First-principles data

Formula	Space group	Case	Method	Largest spin moment on one atom [μB]
RbCrVCl$_{6}$	#163	(0001) biaxial strain, ε = +1.5%	r2SCANh	3.050